intermetallic Mn<sub>2</sub>FeIn [#216] by r²SCAN (remark: not the ground state; doubtful) → formation energy from the elements 0.2 eV per atom